Simulation summary

Calculations on Mo replacing Ge in α-Ga$_4$GeO$_8$ with r2SCAN, against HSE06's band edges yield a defect donor level below the conduction band edge of 1.06 eV and a depth ΔE of the deepest defect level from the closer of E$_c$ and E$_v$ of 1.52 eV. With r2SCAN+rVV10, we obtain for Ag$_2$HgSiS$_4$ (Pmn2$_1$, no. 31) a cell volume per atom of 22.0 Å3/atom. With the study of a defect in HSE06 (with r2SCAN's lattice and size correction), we obtain for Mn replacing Ga in gallium arsenide a HSE06 defect acceptor level above the VBM of 0.30 eV and a HSE06-calculated depth ΔE of the deepest defect level from the closer of E$_c$ and E$_v$ of 0.30 eV. With the study of adsorption in HSE06 (starting from r2SCAN's structures), we obtain for a La$_2$Ni$_2$O$_5$(011) slab (C2/c, no. 15) an energy of adsorption of OH from the Heyd–Scuseria–Ernzerhof (HSE06) functional of 0.34 eV. With r²SCAN, we obtain for a Mg$_2$Al$_7$(20-1) slab (C2/m, no. 12) a surface energy per unit area of 0.94 J m-2. Calculations on Ca$_8$Pt$_7$SnF$_{48}$ (R-3, no. 148) with r2SCAN0 yield a calculated density of 4.68 g/cm3 and an energy above the lowest-energy combination of other phases of 0 meV per atom. With r²SCAN, we obtain for the (171) surface of LiAg3Au3 (Cmmm) a work function of 4.48 eV. Calculations on BaSrHfZrO$_6$ (F-43m, no. 216) with HSE06 yield a magnetic moment of 0.00 μB per atom. With r²SCAN, we obtain for MAX-phase niobium gallium carbide an elongation of the equilibrium morphology of 1.22, a flatness of the equilibrium crystal shape of 1, an area fraction of the dominant facet family in the Wulff shape of 48 %, a surface energy weighted by Wulff facet area fractions of 2.25 J m-2, a formation energy of a 5 nm nanoparticle of -0.345 eV per atom and a sphericity of the Wulff shape of 0.94. With r²SCAN, we obtain for Cu$_{72}$AgSi$_{23}$ (P-6m2, no. 187) a ΔE$_f$ of -0.05 eV per atom. Calculations on Hf$_3$ZrO$_8$ (P-4m2, no. 115) with r²SCAN yield a cell volume per atom of 14.1 Å3/atom. Calculations on ZrAsSe (Immm) with r2SCAN+rVV10 yield a modulus of rigidity of 70 GPa and an elastic modulus (E) of 171 GPa. Calculations on Pd$_6$AuZn (Fm-3m, no. 225) with r²SCAN yield a cell volume per atom of 15.0 Å3/atom. Calculations on La16FePd31B32C16 (I-42m) with PBEsol yield a magnetic moment of 0.00 μB per atom. With r²SCAN, we obtain for the (150) surface of Ti2CuN (Cmcm) a surface energy per unit area of 1.79 J m-2. With r²SCAN, we obtain for Y4Sb3 (I-43d) a computed band gap of 0.00 eV. Calculations on a neutral vacancy on the Al sublattice in Ca$_3$AlSb$_3$ (Pnma, no. 62) with r2SCAN+rVV10 (remark: unsure) yield a net moment change per monovacancy (ΔM$_{vac}$) of 0.00 Bohr magnetons. With r²SCAN, we obtain for a ZnFeGe$_2$O$_6$(010) slab (C2/c, no. 15) a work function of 4.23 eV. Calculations on Li$_4$MgSi (P-3m1, no. 164) with r²SCAN yield a calculated density of 1.34 g/cm3, an energy above the lowest-energy combination of other phases of 41 meV per atom, a cohesion energy of 2.30 eV per atom and a DOS at E$_F$ of 0.12 per eV per atom. Calculations on Sc$_3$TlO (Pm-3m, no. 221) with r2SCAN+rVV10 yield a magnetic moment of 0.00 μB per atom. With r²SCAN, we obtain for a sodium orthotitanate(011) slab (P-1, no. 2) (remark: on (011), next to Na and O) a H$_2$ dissociation barrier starting from the gas-phase molecule at the r2SCAN level of 0.115 eV, a r2SCAN activation energy for dissociation of adsorbed H$_2$ of 0.26 eV, a transition-state (TS) energy for H$_2$ splitting at the r2SCAN level of 0.11 eV and an E$_{FS}$(H$_2$ dissociation, adjacent fragments, r²SCAN) of 0.09 eV. Calculations on the (132) surface of Ti5NbC3 (C2/m) with r²SCAN yield a work function of 3.93 eV. Calculations on Pd3Ag (I4/mmm) with r²SCAN yield a cell volume per atom of 15.4 Å3/atom. Calculations on PbVTeO$_6$ (P-31c, no. 163) with r2SCAN+U yield a cell volume per atom of 13.8 Å3/atom.